Calculated properties

r2SCAN run on Ir7Mg [Fm-3m, No. 225] finished: ΔE_f = -0.15 eV per atom
r2SCANh run on TaBiCaO5 [Pbca, No. 61] finished: electronic contribution to the dielectric constant = 4.23, lowest Γ-point optical vibrational wavenumber = 39 1/cm, top of the phonon spectrum at Γ with the LO–TO correction applied = 827 1/cm
Boltzmann equation in r2SCAN run on GaSiO3 [P-31m] finished: r2SCAN BTE coherent share of κ_lat at 600 K = 3.53 %, ratio of maximum to minimum directional lattice thermal conductivity at 600 K from the Boltzmann transport equation with the r2SCAN functional = 1.59, minimum over directions of the lattice thermal conductivity κ_l at 600 K from r2SCAN Boltzmann transport = 12.31 W/m·K, mean relative phonon linewidth at 600 K (BTE, r2SCAN) = 1.76 %, average lattice thermal conductivity at 600 K (r2SCAN) = 17.12 W/m·K
r2SCAN run on Hf4AgN3 [R-3m, No. 166], (01-18) face finished: workfunction = 3.06 eV
r2SCAN with spin-orbit coupling run on Mg3SeS2 [P-3m1] finished: relative weight of the Rashba component in the r2SCAN conduction-band-edge spin texture = 0.00 %, ΔE_valley (VBM, r2SCAN) = 0.000 meV
r2SCAN run on Ca3Sn2O7 [Cmc21] finished: ρ_calc = 4.99 g/cm^3, ΔE vs. competing phases = 25 meV/atom, E_coh = 5.33 eV per atom
r2SCAN run on MnCo6Al5 [Cmmm] finished: K_0 = 178 GPa
HSE06 run on cuspidine-type Ga2Gd4O9 finished: ΔE_f = -3.05 eV per atom
r2SCAN run on MoZrN2 [P63/mmc, No. 194] finished: ρ_calc = 8.13 g/cm^3, ΔE vs. competing phases = 263 meV/atom, E_coh = 6.24 eV per atom, density of states at the Fermi level = 0.23 per eV per atom
r2SCAN run on Ac5Sn4 [Cmce] finished: maximum local magnetic moment = 0.09 μ_B, magnetic polarization J = 0.03 T, abs(P(E_F)) = 36 %
r2SCAN run on GaCsS2-mC16 [C2/c, No. 15] finished: largest eigenvalue of κ_lat (r2SCAN, phonon BTE, T = 300 K) = 3.56 W/m·K
r2SCAN run on AlSr2H7 [C2/c, No. 15] finished: largest eigenvalue of κ_lat (r2SCAN, phonon BTE, T = 300 K) = 3.85 W/m·K
r2SCAN run on AgPt5 [P-3m1, No. 164] finished: ρ_calc = 19.29 g/cm^3, ΔE vs. competing phases = 20 meV/atom, E_coh = 5.22 eV per atom, density of states at the Fermi level = 1.31 per eV per atom
r2SCAN+rVV10 run on ordered Mg2.5Zn0.5N2 [Pmmn, No. 59] finished: ΔE_f = -0.74 eV per atom
HSE06 run on InZnAsTe [R3m, No. 160] finished: calculated minimum vertical gap between the valence and conduction bands = 1.02 eV
r2SCAN+U with independent particles and r2SCAN+U's gap, at long wavelengths run on Fe8Co3ZnO16 [P-4m2, No. 115] finished: independent-particle birefringence Δn in the long-wavelength limit = 0.000, long-wavelength refractive index (IPA) = 2.30